First-principles data

Calculations on MnSe [R-3m] (+1% biaxial strain in the (0001) plane) with PBEsol+U yield a net spin moment of 0.00 μB per atom.